DFT results

Ag12Zn3Al (P4/mmm), neutral point defect C_i, 32-atom cell, μ_i = μ_i(pure element)
functional: r²SCAN+D4
defect formation enthalpy ΔH_f: 3.2 eV

FeRh2Pt (P4/mmm), neutral Fe vacancy, 32-atom cell, from the pure elements
functional: SevenNet-0 (machine-learned potential)
defect formation enthalpy ΔH_f: 1.6 eV

Pd2NiSe4 (Imma), neutral point defect V_Ni, 28-atom cell, μ_i = μ_i(pure element)
functional: PET-OMat-S (machine-learned potential)
defect formation enthalpy ΔH_f: 2.0 eV

Sc5PdNi4 (P4/mmm), neutral point defect V_Ni (site 1 of 2), 40-atom cell, μ_i = μ_i(pure element)
functional: DFT-r2SCAN
defect formation enthalpy ΔH_f: 1.4 eV